Calculated properties

Formula & Symmetry & Functional & net magnetic moment μ [μ_B/atom] \\
\hline
SrNi2GeAs & I4mm & GGA-PBEsol & 0.00 \\